Computed values

3C-silicon carbide (F-43m), antimony-for-carbon substitution, +1 charge state, 1 × 10²⁰ defects per cm³, at 300 K within the relaxation time approximation, excluding scattering by free carriers by HSE06 (partly with r2SCAN force constants) + T-matrix and Boltzmann transport (remark: the same calculation in r2SCAN missed its lab check on dopants that give free carriers; the defect's scattering is probably a little low; may not be converged in the phonon mesh) -> phonon frequency at 50% cumulative lattice thermal conductivity 2.6 THz, phonon mean free path (MFP) at which cumulative κ reaches 50% of the total 690 nm